Relaxed structures from a DFT study of S on Zn's site at the Zn core of the 30° Shockley partial in ZnS (F-43m)

They can include metastable forms and reference structures, such as a clean host or a free molecule. Learned potentials proposed many of the starting structures, and made any amorphous part.

The defect in the perfect supercell (S289Zn287, charge -1, net moment 1 μB), relaxed in r2SCAN:
576
Lattice="19.8046 -18.672 0 19.8046 18.672 0 0 0 15.2456" pbc="T T T"
S 19.803 -16.34 0.001
Zn 22.002 -15.562 0.002
S 15.4 -13.224 0.002
S 21.999 -13.229 0.003
Zn 17.601 -12.45 0.002
Zn 24.201 -12.447 0.003
S 11.001 -10.113 -0.001
S 17.599 -10.115 0.003
S 24.191 -10.119 0.007
Zn 13.201 -9.338 0.001
Zn 19.801 -9.338 0.004
Zn 26.398 -9.328 0
S 13.202 -7.003 0.001
S 19.796 -7.005 0.004
S 26.354 -7.003 0.03
Zn 8.804 -6.223 0
Zn 15.402 -6.226 0.002
Zn 22 -6.227 0.006
S 8.803 -3.89 0.001
S 15.402 -3.892 0.003
S 22 -3.892 0.007
S 28.576 -3.892 0.033
Zn 4.4 -3.111 -0.001
Zn 11.003 -3.111 0.002
Zn 17.604 -3.115 0.004
Zn 24.207 -3.118 0.007
Zn 30.763 -3.077 0.049
S 4.402 -0.778 0.001
S 11.002 -0.779 0.003
S 17.604 -0.782 0.002
S 24.203 -0.779 0.006
S 37.411 -0.78 -0.002
S 30.783 -0.727 0.035
Zn 6.601 0 0.002
Zn 13.203 0.001 0.003
Zn 19.805 -0.002 0.003
Zn 26.409 -0.004 0.007
S 6.6 2.331 0.003
S 13.202 2.331 0.003
S 19.803 2.332 0
S 26.403 2.335 0.004
S 33.004 2.341 0.003
Zn 8.8 3.114 0.004
Zn 15.402 3.11 0
Zn 22.004 3.111 0.001
Zn 28.603 3.115 0.002
Zn 35.203 3.111 0
S 8.797 5.44 0.005
S 28.603 5.452 0
Zn 10.996 6.239 0.005
Zn 30.805 6.223 0
S 10.988 8.553 0.003
Zn 13.178 9.376 0.02
Zn 19.8 18.668 0
S 13.213 11.645 0.1
Zn 18.698 -15.566 1.906
S 18.699 -13.23 1.908
S 25.303 -13.226 1.909
Zn 20.9 -12.451 1.908
Zn 14.3 -12.45 1.907
S 14.299 -10.114 1.907
S 20.895 -10.118 1.911
S 27.499 -10.111 1.91
Zn 9.901 -9.336 1.905
Zn 16.5 -9.339 1.908
Zn 23.099 -9.337 1.911
Zn 29.707 -9.317 1.901
S 9.904 -7.002 1.904
S 16.498 -7.004 1.909
S 23.078 -7.004 1.921
S 29.674 -6.993 1.925
Zn 12.104 -6.224 1.906
Zn 18.7 -6.227 1.91
Zn 25.28 -6.223 1.924
Zn 31.881 -6.227 1.897
S 5.504 -3.889 1.905
S 12.103 -3.891 1.907
S 18.701 -3.894 1.909
S 25.286 -3.887 1.925
S 31.886 -3.881 1.935
Zn 7.702 -3.11 1.906
Zn 14.303 -3.113 1.908
Zn 20.904 -3.115 1.911
Zn 27.493 -3.113 1.921
Zn 34.088 -3.127 1.888
S 1.102 -0.778 1.906
S 7.702 -0.778 1.908
S 14.303 -0.781 1.908
S 20.902 -0.78 1.909
S 27.493 -0.77 1.923
S 34.1 -0.781 1.903
Zn 3.299 0.001 1.906
Zn 9.902 0.001 1.909
Zn 16.504 -0.004 1.907
Zn 23.105 -0.003 1.91
Zn 29.689 0.026 1.93
Zn 36.297 -0.01 1.9
S 3.3 2.334 1.908
S 9.901 2.332 1.91
S 16.504 2.327 1.904
S 23.103 2.333 1.906
S 36.304 2.33 1.905
S 29.695 2.36 1.919
Zn 5.501 3.116 1.908
Zn 12.101 3.115 1.909
Zn 18.703 3.111 1.904
Zn 25.305 3.111 1.908
Zn 31.903 3.112 1.907
S 12.1 5.441 1.909
S 18.705 5.443 1.899
S 25.304 5.447 1.904
S 31.904 5.45 1.908
Zn 7.701 6.234 1.907
Zn 14.303 6.218 1.908
Zn 20.903 6.224 1.901
Zn 27.503 6.226 1.905
S 14.309 8.535 1.906
S 20.906 8.556 1.895
S 27.506 8.561 1.903
Zn 16.492 9.345 1.898
Zn 23.104 9.336 1.9
S 16.526 11.671 1.897
S 23.114 11.67 1.899
Zn 18.708 12.446 1.901
Zn 25.309 12.45 1.902
S 18.707 14.783 1.9
Zn 20.901 15.559 1.903
S 19.802 -16.34 3.812
Zn 22.002 -15.561 3.812
S 15.399 -13.23 3.812
S 22.002 -13.227 3.814
Zn 17.599 -12.453 3.813
Zn 24.204 -12.445 3.814
S 10.999 -10.112 3.812
S 17.598 -10.118 3.814
S 24.2 -10.113 3.817
Zn 13.2 -9.338 3.813
Zn 19.799 -9.339 3.816
Zn 26.405 -9.33 3.814
S 13.2 -7.003 3.813
S 19.79 -7.006 3.819
S 26.387 -6.999 3.828
Zn 8.807 -6.222 3.81
Zn 15.4 -6.226 3.814
Zn 21.991 -6.224 3.824
Zn 28.594 -6.222 3.821
S 8.805 -3.889 3.811
S 15.401 -3.893 3.814
S 21.993 -3.89 3.822
S 28.591 -3.884 3.833
S 35.202 -3.893 3.804
Zn 4.402 -3.11 3.81
Zn 11.004 -3.111 3.813
Zn 17.603 -3.117 3.814
Zn 24.196 -3.11 3.826
Zn 30.796 -3.108 3.829
S 4.403 -0.776 3.812
S 11.003 -0.779 3.814
S 17.603 -0.785 3.812
S 24.195 -0.774 3.822
S 30.795 -0.768 3.826
S 37.405 -0.781 3.809
Zn 6.602 0.004 3.813
Zn 13.204 0 3.814
Zn 19.804 -0.003 3.813
Zn 26.398 0.002 3.824
Zn 33 -0.008 3.808
S 6.602 2.336 3.814
S 13.203 2.33 3.814
S 19.804 2.33 3.809
S 26.398 2.34 3.819
S 33.002 2.333 3.813
Zn 8.802 3.119 3.814
Zn 15.405 3.103 3.812
Zn 22.004 3.11 3.811
Zn 28.597 3.122 3.824
Zn 35.202 3.105 3.811
S 8.801 5.449 3.814
S 15.41 5.43 3.808
S 22.006 5.444 3.805
S 28.6 5.457 3.816
Zn 11.004 6.235 3.811
Zn 17.605 6.223 3.805
Zn 24.204 6.224 3.809
Zn 30.803 6.224 3.813
S 11.001 8.563 3.815
S 17.611 8.552 3.797
S 24.208 8.558 3.804
Zn 13.205 9.342 3.794
Zn 19.805 9.335 3.802
Zn 26.406 9.338 3.808
S 13.201 11.669 3.81
S 19.823 11.668 3.801
S 26.414 11.672 3.806
Zn 15.399 12.44 3.785
Zn 22.014 12.449 3.805
S 22.009 14.783 3.808
Zn 17.594 15.552 3.803
Zn 19.798 18.668 3.81
Zn 18.699 -15.564 5.717
S 18.701 -13.229 5.718
S 25.305 -13.223 5.72
Zn 14.298 -12.453 5.718
Zn 20.902 -12.449 5.719
S 14.298 -10.117 5.718
S 20.9 -10.116 5.721
S 27.504 -10.109 5.723
Zn 9.9 -9.335 5.717
Zn 16.499 -9.34 5.719
Zn 23.103 -9.335 5.723
Zn 29.709 -9.326 5.719
S 9.903 -7.001 5.717
S 16.495 -7.006 5.721
S 23.092 -7.001 5.726
S 29.695 -6.995 5.733
Zn 12.103 -6.225 5.718
Zn 18.695 -6.227 5.723
Zn 25.297 -6.222 5.73
Zn 31.898 -6.22 5.681
S 5.508 -3.886 5.714
S 12.102 -3.891 5.719
S 18.697 -3.893 5.723
S 25.295 -3.886 5.731
S 31.897 -3.885 5.736
Zn 7.706 -3.108 5.717
Zn 14.303 -3.114 5.72
Zn 20.898 -3.112 5.726
Zn 27.502 -3.112 5.737
Zn 34.101 -3.122 5.71
S 1.1 -0.778 5.716
S 7.704 -0.775 5.718
S 14.303 -0.782 5.72
S 20.898 -0.778 5.723
S 27.496 -0.774 5.73
S 34.102 -0.781 5.717
Zn 3.298 0.002 5.717
Zn 9.904 0.005 5.719
Zn 16.506 -0.011 5.718
Zn 23.099 0.002 5.725
Zn 29.7 -0.001 5.731
Zn 36.301 -0.008 5.715
S 3.3 2.335 5.718
S 9.903 2.336 5.72
S 16.509 2.319 5.713
S 23.098 2.337 5.72
S 29.699 2.338 5.724
S 36.304 2.33 5.717
Zn 5.501 3.117 5.719
Zn 12.104 3.116 5.719
Zn 18.706 3.107 5.716
Zn 25.299 3.115 5.723
Zn 31.902 3.107 5.718
S 12.103 5.446 5.719
S 18.71 5.438 5.708
S 31.902 5.445 5.718
S 25.301 5.45 5.718
Zn 7.704 6.232 5.72
Zn 14.307 6.218 5.707
Zn 20.907 6.221 5.711
Zn 27.499 6.231 5.719
S 14.313 8.546 5.698
S 20.915 8.553 5.704
S 27.503 8.565 5.716
Zn 16.509 9.334 5.701
Zn 23.11 9.336 5.71
S 16.519 11.665 5.691
S 23.128 11.669 5.703
Zn 18.713 12.445 5.7
Zn 25.32 12.452 5.711
S 18.706 14.781 5.71
Zn 20.903 15.559 5.713
S 13.226 11.657 7.548
S 19.803 -16.339 7.623
Zn 22.003 -15.559 7.624
S 15.399 -13.229 7.623
S 22.003 -13.226 7.625
Zn 17.6 -12.452 7.624
Zn 24.205 -12.444 7.627
S 10.999 -10.113 7.622
S 17.598 -10.117 7.625
S 24.202 -10.112 7.628
Zn 13.2 -9.338 7.624
Zn 19.8 -9.338 7.626
Zn 26.408 -9.332 7.633
S 13.2 -7.004 7.625
S 19.793 -7.005 7.627
S 26.394 -7 7.633
Zn 8.805 -6.222 7.623
Zn 15.4 -6.226 7.626
Zn 21.995 -6.224 7.629
Zn 28.598 -6.225 7.648
S 8.804 -3.888 7.623
S 15.4 -3.893 7.627
S 21.996 -3.889 7.63
S 28.6 -3.888 7.641
S 35.209 -3.893 7.617
Zn 4.408 -3.107 7.62
Zn 11.004 -3.111 7.624
Zn 17.602 -3.116 7.629
Zn 24.2 -3.111 7.636
S 4.405 -0.774 7.621
S 11.003 -0.779 7.624
S 17.602 -0.783 7.628
S 24.196 -0.775 7.63
S 30.8 -0.778 7.633
S 37.406 -0.78 7.622
Zn 6.604 0.006 7.623
Zn 13.203 -0.001 7.625
Zn 19.802 -0.001 7.629
Zn 26.4 0 7.635
Zn 33.002 -0.008 7.627
S 6.603 2.338 7.624
S 13.202 2.33 7.625
S 19.802 2.332 7.625
S 26.398 2.338 7.627
S 33.002 2.332 7.624
Zn 8.803 3.12 7.625
Zn 15.408 3.093 7.617
Zn 22.002 3.113 7.627
Zn 28.598 3.119 7.625
Zn 35.202 3.106 7.623
S 15.416 5.419 7.602
S 22.003 5.446 7.622
S 8.802 5.45 7.627
S 28.6 5.454 7.623
Zn 11.005 6.231 7.627
Zn 17.61 6.218 7.613
Zn 24.202 6.226 7.624
Zn 30.803 6.223 7.623
S 17.62 8.548 7.602
S 11.003 8.561 7.629
S 24.206 8.56 7.62
Zn 13.209 9.323 7.598
Zn 19.814 9.333 7.609
Zn 26.404 9.34 7.622
S 19.85 11.666 7.586
S 26.412 11.674 7.621
Zn 15.427 12.444 7.599
Zn 22.036 12.453 7.607
S 22.017 14.786 7.616
Zn 17.603 15.555 7.619
Zn 19.8 18.67 7.622
Zn 30.807 -3.118 7.655
Zn 31.856 -6.223 9.394
Zn 18.699 -15.564 9.529
S 18.7 -13.228 9.529
S 25.305 -13.223 9.532
Zn 14.3 -12.45 9.529
Zn 20.901 -12.449 9.531
S 14.299 -10.115 9.529
S 20.898 -10.116 9.531
S 27.504 -10.109 9.538
Zn 9.9 -9.336 9.529
Zn 16.5 -9.339 9.53
Zn 23.102 -9.335 9.534
Zn 29.712 -9.327 9.543
S 9.903 -7.001 9.529
S 16.498 -7.004 9.531
S 23.089 -7.002 9.531
Zn 12.102 -6.224 9.53
Zn 18.7 -6.227 9.534
Zn 25.294 -6.223 9.541
S 5.506 -3.887 9.527
S 12.102 -3.891 9.53
S 18.7 -3.893 9.534
S 25.297 -3.887 9.536
Zn 7.704 -3.11 9.529
Zn 14.303 -3.113 9.532
Zn 20.903 -3.113 9.537
Zn 34.104 -3.125 9.53
S 1.107 -0.772 9.526
S 7.703 -0.777 9.529
S 14.302 -0.781 9.532
S 20.901 -0.779 9.534
S 27.498 -0.776 9.535
S 34.101 -0.783 9.531
Zn 3.305 0.005 9.528
Zn 9.903 0.001 9.53
Zn 16.503 -0.004 9.533
Zn 23.104 -0.001 9.538
Zn 29.697 0.012 9.533
Zn 36.299 -0.007 9.53
S 3.303 2.338 9.529
S 9.901 2.332 9.53
S 16.503 2.328 9.531
S 23.101 2.335 9.532
S 29.698 2.349 9.527
S 36.304 2.332 9.528
Zn 5.503 3.118 9.531
Zn 12.101 3.113 9.531
Zn 18.702 3.111 9.53
Zn 25.303 3.112 9.534
Zn 31.903 3.111 9.53
S 12.101 5.442 9.534
S 18.703 5.443 9.526
S 25.302 5.448 9.529
S 31.903 5.449 9.528
Zn 7.702 6.234 9.535
Zn 14.316 6.179 9.505
Zn 20.902 6.226 9.527
Zn 27.502 6.226 9.53
S 14.337 8.501 9.476
S 20.907 8.559 9.523
S 27.504 8.562 9.528
Zn 16.523 9.338 9.508
Zn 23.105 9.339 9.525
S 16.607 11.667 9.457
S 23.116 11.673 9.524
Zn 18.778 12.455 9.49
Zn 25.312 12.452 9.527
S 18.725 14.789 9.519
Zn 20.917 15.567 9.523
S 29.686 -6.998 9.557
S 31.902 -3.903 9.56
Zn 27.508 -3.119 9.556
S 13.469 11.464 10.994
S 19.807 -16.333 11.434
Zn 22.006 -15.558 11.435
S 15.401 -13.224 11.434
S 22.002 -13.225 11.436
Zn 17.601 -12.45 11.435
Zn 24.204 -12.444 11.439
S 11 -10.113 11.434
S 17.599 -10.115 11.436
S 24.197 -10.115 11.438
Zn 13.201 -9.338 11.435
Zn 19.802 -9.338 11.437
S 13.201 -7.003 11.436
S 19.796 -7.004 11.438
S 26.38 -7 11.433
Zn 8.804 -6.223 11.434
Zn 15.401 -6.226 11.437
Zn 22 -6.226 11.441
S 8.803 -3.889 11.435
S 15.401 -3.892 11.438
S 22 -3.891 11.441
S 28.598 -3.896 11.447
S 35.228 -3.867 11.427
Zn 4.404 -3.11 11.434
Zn 11.003 -3.111 11.436
Zn 17.603 -3.115 11.439
Zn 24.208 -3.117 11.448
S 4.403 -0.777 11.434
S 11.002 -0.779 11.436
S 17.603 -0.782 11.438
S 24.203 -0.779 11.441
S 30.793 -0.75 11.425
S 37.418 -0.766 11.432
Zn 0.004 0.004 11.433
Zn 6.602 0.001 11.435
Zn 13.203 0.001 11.438
Zn 19.804 -0.001 11.44
Zn 26.409 -0.005 11.446
Zn 32.999 -0.004 11.445
S 6.599 2.332 11.436
S 13.202 2.331 11.437
S 19.802 2.333 11.436
S 26.402 2.335 11.438
S 33.004 2.34 11.433
Zn 8.8 3.111 11.437
Zn 15.403 3.109 11.438
Zn 22.003 3.112 11.438
Zn 28.603 3.114 11.438
Zn 35.204 3.11 11.435
S 8.793 5.438 11.438
S 15.402 5.439 11.435
S 22.003 5.446 11.433
S 28.602 5.451 11.434
Zn 10.99 6.227 11.443
Zn 17.599 6.225 11.43
Zn 24.202 6.225 11.435
Zn 30.804 6.223 11.434
S 17.605 8.556 11.424
S 24.205 8.559 11.431
Zn 13.194 9.172 11.398
Zn 19.802 9.341 11.428
Zn 26.404 9.338 11.433
S 19.823 11.674 11.427
S 26.41 11.672 11.433
Zn 15.561 12.486 11.394
Zn 22.016 12.451 11.432
S 22.012 14.785 11.432
Zn 17.612 15.572 11.424
Zn 26.404 -9.326 11.452
Zn 28.616 -6.25 11.543
Zn 30.799 -3.106 11.494
S 10.973 8.551 11.459
S 32.729 -6.132 12.699
Zn 18.708 -15.555 13.341
S 18.704 -13.221 13.341
S 25.294 -13.236 13.344
Zn 14.3 -12.45 13.341
Zn 20.904 -12.446 13.342
S 14.3 -10.114 13.341
S 20.898 -10.114 13.343
S 27.481 -10.137 13.348
Zn 9.901 -9.336 13.339
Zn 16.501 -9.338 13.342
Zn 23.103 -9.335 13.345
S 9.903 -7.001 13.34
S 16.499 -7.004 13.342
S 23.091 -7.003 13.346
Zn 12.103 -6.224 13.341
Zn 18.701 -6.227 13.344
Zn 25.305 -6.233 13.35
S 5.504 -3.889 13.34
S 12.102 -3.891 13.342
S 18.702 -3.893 13.344
Zn 7.703 -3.11 13.341
Zn 14.303 -3.113 13.343
Zn 20.905 -3.115 13.346
Zn 34.07 -3.107 13.344
S 1.102 -0.779 13.339
S 7.702 -0.778 13.341
S 14.302 -0.78 13.343
S 20.903 -0.78 13.344
S 27.504 -0.778 13.349
S 34.129 -0.745 13.34
Zn 3.299 -0.002 13.341
Zn 9.902 0.001 13.343
Zn 16.504 -0.003 13.343
Zn 23.107 -0.003 13.346
Zn 29.71 -0.001 13.347
Zn 36.314 0.014 13.34
S 3.297 2.33 13.341
S 9.901 2.332 13.343
S 16.504 2.328 13.342
S 23.103 2.333 13.342
S 29.701 2.343 13.343
S 36.315 2.35 13.34
Zn 5.497 3.108 13.343
Zn 12.101 3.116 13.344
Zn 18.702 3.113 13.341
Zn 25.305 3.11 13.343
Zn 31.904 3.111 13.341
S 12.099 5.443 13.345
S 18.702 5.445 13.336
S 25.304 5.447 13.339
S 31.904 5.449 13.34
Zn 7.691 6.221 13.347
Zn 14.298 6.23 13.345
Zn 20.901 6.226 13.337
Zn 27.503 6.226 13.34
S 14.293 8.558 13.346
S 20.904 8.559 13.334
S 27.505 8.561 13.338
Zn 16.493 9.341 13.326
Zn 23.102 9.337 13.337
S 16.518 11.667 13.34
S 23.114 11.671 13.337
Zn 18.708 12.445 13.336
Zn 25.31 12.45 13.339
S 18.707 14.782 13.334
Zn 20.901 15.558 13.338
Zn 29.663 -9.252 13.375
S 29.662 -7.001 13.391
S 25.302 -3.892 13.35
S 31.87 -3.688 13.411
Zn 27.518 -3.123 13.358
Zn 28.584 -6.253 15.219
S 35.204 -3.894 15.238
Zn 32.998 -0.005 15.238
S 15.403 5.438 15.244
S 22.004 5.445 15.242
Zn 17.599 6.229 15.242
Zn 24.203 6.223 15.244
S 17.599 8.558 15.235
S 24.206 8.558 15.241
Zn 19.795 9.337 15.238
Zn 26.404 9.337 15.244
S 19.816 11.67 15.24
S 26.41 11.671 15.244
Zn 15.344 12.433 15.243
Zn 22.009 12.449 15.241
S 22.008 14.783 15.243
Zn 17.586 15.551 15.24
